DFT results

second intermediate along the pathway by which H₃PO₄ breaks the Ga–As bond of Ga(OH)₂(H₂O)-AsH₂ (a cluster representing GaAs) in water, 3 further explicit waters, etchant at 1 mol/L, a path on which the metal first binds the new group; at this point: with the bond whole and a new group other than water on the metal | ωB97M-V/SMD//B3LYP-D4 | Wiberg bond index (WBI) for the Ga-As bond to the departing group 0.76 | IAO-derived charge of the gallium center 1.20 e | IAO atomic charge on the departing As atom 0.45 e
intermediate species in Ga–As bond rupture via HCl attack on Ga(OH)₂(H₂O)-AsH₂ (a molecular model of GaAs) in aqueous medium, 3 further explicit waters, etchant at 1 mol/L, its parts already together, direct path with no adduct; at this point: with the bond whole and no new group other than water on the metal | ωB97M-V/SMD//B3LYP-D4 | Wiberg bond index (WBI) for the Ga-As bond to the departing group 0.72 | IAO-derived charge of the gallium center 1.19 e | IAO atomic charge on the departing As atom 0.42 e
first intermediate (IM1) of the aqueous GaCl₂(H₂O)-AsH₂ + HBr reaction (Ga–As cleavage, GaAs cluster model), 3 further explicit waters, etchant at 1 mol/L, its parts already together, a path on which the metal first binds the new group; at this point: with the bond whole and no new group other than water on the metal | ωB97M-V/SMD//B3LYP-D4 | Wiberg bond index (WBI) for the Ga-As bond to the departing group 0.76 | IAO-derived charge of the gallium center 0.87 e | IAO atomic charge on the departing As atom 0.43 e
first saddle point on the reaction path for Ga–As bond rupture by H₃PO₄ in water-solvated Ga(OH)₂(H₂O)-AsH₂ (cluster model for GaAs), 2 further explicit waters, etchant at 1 mol/L, a path on which the metal first binds the new group; at this point: Ga-O forms | ωB97M-V/SMD//B3LYP-D4 | Wiberg bond index (WBI) for the Ga-As bond to the departing group 1.01 | IAO-derived charge of the gallium center 1.04 e | IAO atomic charge on the departing As atom -0.07 e | WBI of the forming Ga–O bond 0.12
first activated complex in the rupture of the Ga-As bond of the GaAs model cluster Ga(OH)₂(H₂O)-AsH₂ by H2O in aqueous medium, 1 further explicit water, in pure water, hydrolysis; at this point: 3 H transfers | ωB97M-V/SMD//B3LYP-D4 | Wiberg bond index (WBI) for the Ga-As bond to the departing group 0.77 | IAO-derived charge of the gallium center 1.14 e | IAO atomic charge on the departing As atom 0.07 e
the second transition state in the aqueous cleavage of the Ga-As bond of Ga(OH)2(H2O)-AsH2 (a cluster model of GaAs) by H2SO4, 3 further explicit waters, etchant at 1 mol/L, its parts already together, a path on which the metal first binds the new group; at this point: Ga-O forms | ωB97M-V/SMD//B3LYP-D4 | Wiberg bond index (WBI) for the Ga-As bond to the departing group 0.68 | IAO-derived charge of the gallium center 1.15 e | IAO atomic charge on the departing As atom 0.41 e | WBI of the forming Ga–O bond 0.12
first transition state (TS1) for OH⁻ attack on Ga(OH)₂(H₂O)-AsH₂ (a cluster representing GaAs) leading to Ga–As bond rupture in water, 2 further explicit waters, etchant at 1 mol/L, hydrolysis; at this point: Ga-O forms and Ga-As breaks | ωB97M-V/SMD//B3LYP-D4 | Wiberg bond index (WBI) for the Ga-As bond to the departing group 0.24 | IAO-derived charge of the gallium center 1.27 e | IAO atomic charge on the departing As atom -0.62 e | WBI of the forming Ga–O bond 0.39
first intermediate (IM1) of the aqueous Ga(OH)₂(H₂O)-AsH₂ + H₃PO₄ reaction (Ga–As cleavage, GaAs cluster model), 3 further explicit waters, etchant at 1 mol/L, a path on which the metal first binds the new group; at this point: with the bond whole and a new group other than water on the metal | ωB97M-V/SMD//B3LYP-D4 | Wiberg bond index (WBI) for the Ga-As bond to the departing group 1 | IAO-derived charge of the gallium center 1.06 e | IAO atomic charge on the departing As atom -0.10 e
the first transition state in the aqueous cleavage of the Ga-As bond of GaCl2(H2O)-AsH2 (a cluster model of GaAs) by OH⁻, 3 further explicit waters, etchant at 1 mol/L, hydrolysis; at this point: Ga-As breaks | ωB97M-V/SMD//B3LYP-D4 | Wiberg bond index (WBI) for the Ga-As bond to the departing group 0.16 | IAO-derived charge of the gallium center 0.99 e | IAO atomic charge on the departing As atom -0.68 e
first transition state in the aqueous oxidation of the Ga-As bond of Ga(OH)2(H2O)-AsH2 (a cluster model of GaAs) by HO2⁻, 3 further explicit waters, etchant at 1 mol/L, multistep oxidation; at this point: As-O forms, O-O breaks and 2 H transfers | ωB97M-V/SMD//B3LYP-D4 (remark: probably too high, as this functional overestimates saddles with a long O-O bond) | Wiberg bond index (WBI) for the Ga-As bond to the departing group 0.81 | IAO-derived charge of the gallium center 1.09 e | IAO atomic charge on the departing As atom -0.02 e
first transition state in the aqueous oxidation of the Ga-As bond of Ga(OH)2(H2O)-AsH2 (a cluster model of GaAs) by H2O2, 3 further explicit waters, etchant at 1 mol/L, multistep oxidation; at this point: As-O forms, O-O breaks and 2 H transfers | ωB97M-V/SMD//B3LYP-D4 (remark: probably too high, as this functional overestimates saddles with a long O-O bond) | Wiberg bond index (WBI) for the Ga-As bond to the departing group 0.87 | IAO-derived charge of the gallium center 1.12 e | IAO atomic charge on the departing As atom 0.05 e
GaAs model cluster Ga(OH)₂(H₂O)-AsH₂ at the second transition state of its gallium–arsenic bond scission by H₃PO₄ in aqueous medium, 2 further explicit waters, etchant at 1 mol/L, a path on which the metal first binds the new group; at this point: 2 H transfers | ωB97M-V/SMD//B3LYP-D4 | Wiberg bond index (WBI) for the Ga-As bond to the departing group 0.84 | IAO-derived charge of the gallium center 1.14 e | IAO atomic charge on the departing As atom 0.16 e
intermediate in the aqueous cleavage of the Ga-As bond of GaCl2(H2O)-AsH2 (a cluster model of GaAs) by water, 3 further explicit waters, in pure water, hydrolysis; at this point: with the bond whole and no new group other than water on the metal | ωB97M-V/SMD//B3LYP-D4 | Wiberg bond index (WBI) for the Ga-As bond to the departing group 0.70 | IAO-derived charge of the gallium center 0.86 e | IAO atomic charge on the departing As atom 0.41 e
the third transition state in the aqueous cleavage of the Ga-As bond of Ga(OH)2(H2O)-AsH2 (a cluster model of GaAs) by H3PO4, 4 further explicit waters, etchant at 1 mol/L, a path on which the metal first binds the new group; at this point: Ga-As breaks | ωB97M-V/SMD//B3LYP-D4 | Wiberg bond index (WBI) for the Ga-As bond to the departing group 0.21 | IAO-derived charge of the gallium center 1.34 e | IAO atomic charge on the departing As atom 0.19 e
third transition state in the aqueous cleavage of the Ga-As bond of Ga(OH)2(H2O)-AsH2 (a cluster model of GaAs) by acetic acid, 3 further explicit waters, etchant at 1 mol/L, a path on which the metal first binds the new group; at this point: Ga-As breaks | ωB97M-V/SMD//B3LYP-D4 | Wiberg bond index (WBI) for the Ga-As bond to the departing group 0.22 | IAO-derived charge of the gallium center 1.30 e | IAO atomic charge on the departing As atom 0.20 e